First-principles data

PtAg3 (space group #221), uniaxial strain ∥ [111]: +3%, transverse dimensions constant / PET-OMAD-S (machine-learned potential) (remark: without LO-TO splitting) / highest zone-center phonon frequency 176 cm⁻¹
TiPtAl5 (space group #123) / PBEsol (remark: without LO-TO splitting) / highest zone-center phonon frequency 348 cm⁻¹
ordered GaP0.25Sb0.75 (space group #8), ε_biax = -1.6% in the (001) plane / r2SCAN (remark: without LO-TO splitting) / highest zone-center phonon frequency 330 cm⁻¹
Pd4AuSn (space group #12), +1.5% axial strain in the [001] direction / r2SCAN (remark: without LO-TO splitting) / highest zone-center phonon frequency 195 cm⁻¹